Computed values

r²SCAN+rVV10 gives amorphous Ge₅Sb₂₅Te₇₀ (remark: a learned potential made the glass) a dens. of 5.813 g/cm3, a Young's modulus of 20.7 GPa, a mean coordination number of 2.59, an average bond length of 2.860 Å and an energy of formation of 0.0320 eV atom⁻¹.

r²SCAN+rVV10 predicts that amorphous Hf53Lu47 oxide (remark: a learned potential made the glass) has a dens. of 9.338 g/cm3, a Young's modulus of 136 GPa, a mean coordination of the cations of 6.27, an average bond length of 2.169 Å and an energy of formation of -3.76 eV atom⁻¹.

a learned potential predicts that amorphous Ge₃₄Te₆₆ has a dens. of 5.308 g/cm3, an atomic density (N) of 29.35 atoms/nm³ and a mean coordination number of 2.797.

r²SCAN+rVV10 gives amorphous Zr₀.₃₃Si₀.₃₁La₀.₂₅Ti₀.₁₁O₁.₈₇₅ (remark: a learned potential made the glass) a dens. of 4.623 g/cm3, a Young's modulus of 88.3 GPa, a mean coordination of the cations of 5.69, an average bond length of 2.120 Å and an energy of formation of -3.44 eV atom⁻¹.

r²SCAN+rVV10 gives amorphous Si61Al39 oxynitride with 17% N (remark: a learned potential made the glass) a dens. of 2.633 g/cm3, a Young's modulus of 113 GPa, a mean coordination of the cations of 4.13, an average bond length of 1.715 Å and an energy of formation of -2.64 eV atom⁻¹.

r²SCAN+rVV10 predicts that amorphous HfZrLuSiOxNy (Hf:Zr:Lu:Si = 51:29:12:8, O:N = 71:29) (remark: a learned potential made the glass) has a dens. of 7.968 g/cm3, a Young's modulus of 139 GPa, a mean coordination of the cations of 5.96, an average bond length of 2.124 Å and an energy of formation of -3.02 eV atom⁻¹.

r²SCAN+rVV10 predicts that amorphous Hf43Si40La17 oxynitride with 18% N (remark: a learned potential made the glass) has a dens. of 6.381 g/cm3, a Young's modulus of 109 GPa, a mean coordination of the cations of 5.41, an average bond length of 2.077 Å and an energy of formation of -3.06 eV atom⁻¹.

r²SCAN+rVV10 gives amorphous HfAlOxNy (Hf:Al = 73:27, O:N = 84:16) (remark: a learned potential made the glass) a dens. of 8.385 g/cm3, a Young's modulus of 159 GPa, a mean coordination of the cations of 5.72, an average bond length of 2.057 Å and an energy of formation of -3.26 eV atom⁻¹.

r2SCAN meta-GGA gives amorphous Fe75Si15P10 (remark: a learned potential made the glass) a dens. of 6.911 g/cm3, a mean coordination number of 12.3, an average bond length of 2.562 Å and an energy of formation of -0.121 eV atom⁻¹.

r²SCAN+rVV10 gives amorphous Zr77Al23 oxynitride with 23% N (remark: a learned potential made the glass) a dens. of 5.066 g/cm3, a Young's modulus of 154 GPa, a mean coordination of the cations of 5.82, an average bond length of 2.092 Å and an energy of formation of -3.06 eV atom⁻¹.

r²SCAN+rVV10 gives amorphous Zr₀.₆₆Sr₀.₁₈Al₀.₁₆O₁.₇₄ (remark: a learned potential made the glass) a dens. of 4.931 g/cm3, a Young's modulus of 118 GPa, a mean coordination of the cations of 6.10, an average bond length of 2.181 Å and an energy of formation of -3.55 eV atom⁻¹.

r²SCAN+rVV10 gives amorphous SiBBaOxNy (Si:B:Ba = 84:10:6, O:N = 32:68) (remark: a learned potential made the glass) a dens. of 2.952 g/cm3, a Young's modulus of 151 GPa, a mean coordination of the cations of 4.16, an average bond length of 1.850 Å and an energy of formation of -1.59 eV atom⁻¹.

a learned potential gives amorphous Al38Si36La26 oxide a dens. of 3.712 g/cm3, an atomic density (N) of 71.88 atoms/nm³ and an average cation CN of 4.933.

a learned potential gives amorphous La50Si28Al22 oxide a dens. of 4.700 g/cm3, an atomic density (N) of 68.26 atoms/nm³ and an average cation CN of 5.646.

r²SCAN+rVV10 predicts that amorphous Si₀.₆₁Al₀.₂₄Li₀.₁₅O₁.₆₅₅ (remark: a learned potential made the glass) has a dens. of 2.394 g/cm3, a Young's modulus of 72.8 GPa, a mean coordination of the cations of 4.00, an average bond length of 1.722 Å and an energy of formation of -2.96 eV atom⁻¹.

r2SCAN meta-GGA predicts that amorphous B₂₈Co₂₂Fe₃₈Nb₁₂ (remark: a learned potential made the glass) has a dens. of 7.615 g/cm3, a mean coordination number of 11.9, an average bond length of 2.461 Å and an energy of formation of -0.0484 eV atom⁻¹.

r²SCAN+rVV10 gives amorphous S₄₇Sb₄₀Se₁₃ (remark: a learned potential made the glass) a dens. of 4.315 g/cm3, a Young's modulus of 17.7 GPa, a mean coordination number of 2.48, an average bond length of 2.526 Å and an energy of formation of -0.212 eV atom⁻¹.

r²SCAN+rVV10 gives amorphous Al₀.₅₂Zr₀.₂Si₀.₁₉Mg₀.₀₉O₁.₆₅ (remark: a learned potential made the glass) a dens. of 3.520 g/cm3, a Young's modulus of 123 GPa, a mean coordination of the cations of 4.80, an average bond length of 1.879 Å and an energy of formation of -3.24 eV atom⁻¹.

r²SCAN+rVV10 gives amorphous Zr₀.₅₅Ti₀.₂₄La₀.₂₁O₁.₈₉₅ (remark: a learned potential made the glass) a dens. of 5.452 g/cm3, a Young's modulus of 119 GPa, a mean coordination of the cations of 6.57, an average bond length of 2.194 Å and an energy of formation of -3.63 eV atom⁻¹.

r²SCAN+rVV10 gives amorphous Pb10Te90 oxide (remark: a learned potential made the glass) a dens. of 5.841 g/cm3, a Young's modulus of 42.0 GPa, a mean coordination of the cations of 4.27, an average bond length of 2.061 Å and an energy of formation of -1.11 eV atom⁻¹.

r²SCAN+rVV10 predicts that amorphous Hf₀.₅₆Ta₀.₃₆Sc₀.₀₈O₂.₁₄ (remark: a learned potential made the glass) has a dens. of 8.528 g/cm3, a Young's modulus of 129 GPa, a mean coordination of the cations of 6.15, an average bond length of 2.066 Å and an energy of formation of -3.45 eV atom⁻¹.

r²SCAN+rVV10 predicts that amorphous Si61Ge31Al8 oxide (remark: a learned potential made the glass) has a dens. of 2.734 g/cm3, a Young's modulus of 59.0 GPa, a mean coordination of the cations of 4.01, an average bond length of 1.670 Å and an energy of formation of -2.57 eV atom⁻¹.

r²SCAN+rVV10 gives amorphous Si₀.₃₇Y₀.₃₄Hf₀.₂₉O₁.₈₃ (remark: a learned potential made the glass) a dens. of 5.357 g/cm3, a Young's modulus of 92.2 GPa, a mean coordination of the cations of 5.41, an average bond length of 2.054 Å and an energy of formation of -3.48 eV atom⁻¹.

r²SCAN+rVV10 predicts that amorphous HfZrLaOxNy (Hf:Zr:La = 39:36:25, O:N = 94:6) (remark: a learned potential made the glass) has a dens. of 7.138 g/cm3, a Young's modulus of 116 GPa, a mean coordination of the cations of 6.44, an average bond length of 2.230 Å and an energy of formation of -3.59 eV atom⁻¹.

r²SCAN+rVV10 gives amorphous Ge29Se48Te23 (remark: a learned potential made the glass) a dens. of 4.637 g/cm3, a Young's modulus of 17.7 GPa, a mean coordination number of 2.59, an average bond length of 2.467 Å and an energy of formation of -0.116 eV atom⁻¹.

r2SCAN meta-GGA predicts that amorphous Co₁₉Fe₆₆P₁₅ (remark: a learned potential made the glass) has a dens. of 7.442 g/cm3, a mean coordination number of 12.4, an average bond length of 2.559 Å and an energy of formation of -0.0685 eV atom⁻¹.

r²SCAN+rVV10 gives amorphous Al₀.₃₄Zr₀.₂₄Ti₀.₂₂Si₀.₂O₁.₈₃ (remark: a learned potential made the glass) a dens. of 3.699 g/cm3, a Young's modulus of 107 GPa, a mean coordination of the cations of 4.99, an average bond length of 1.895 Å and an energy of formation of -3.26 eV atom⁻¹.

r²SCAN+rVV10 gives amorphous Ti₀.₅₉Al₀.₂₉Ta₀.₁₂O₁.₉₁₅ (remark: a learned potential made the glass) a dens. of 4.323 g/cm3, a Young's modulus of 124 GPa, a mean coordination of the cations of 5.30, an average bond length of 1.908 Å and an energy of formation of -3.23 eV atom⁻¹.

r2SCAN meta-GGA gives amorphous Co₀.₄Fe₀.₄Nb₀.₂ (remark: a learned potential made the glass) a dens. of 8.415 g/cm3, a mean coordination number of 12.7, an average bond length of 2.640 Å and an energy of formation of 0.0846 eV atom⁻¹.

r²SCAN+rVV10 gives amorphous Ti₀.₇₃Ta₀.₂₇O₂.₁₃₅ (remark: a learned potential made the glass) a dens. of 5.240 g/cm3, a Young's modulus of 117 GPa, a mean coordination of the cations of 5.65, an average bond length of 1.950 Å and an energy of formation of -3.21 eV atom⁻¹.

r2SCAN meta-GGA predicts that amorphous Co₀.₈Nb₀.₂ (remark: a learned potential made the glass) has a dens. of 8.914 g/cm3, a mean coordination number of 12.5, an average bond length of 2.596 Å and an energy of formation of 0.0781 eV atom⁻¹.

r²SCAN+rVV10 gives amorphous HfAlOxNy (Hf:Al = 83:17, O:N = 50:50) (remark: a learned potential made the glass) a dens. of 9.110 g/cm3, a Young's modulus of 166 GPa, a mean coordination of the cations of 5.58, an average bond length of 2.102 Å and an energy of formation of -2.60 eV atom⁻¹.